DFT results

SnZr3O8 (I-42m, No. 121); DFT (r2SCAN) (remark: doubtful: the cell and its end members may not have kept one structure); mixing enthalpy with respect to P42/nmc ZrO2 and P42/nmc SnO2 -10.97 meV atom⁻¹
SnZrO4 (I41/a, No. 88); MACE-MPA-0+D3(BJ) (machine-learned potential) (remark: doubtful: the cell and its end members may not have kept one structure); mixing enthalpy with respect to P42/nmc ZrO2 and P42/nmc SnO2 -11.75 meV atom⁻¹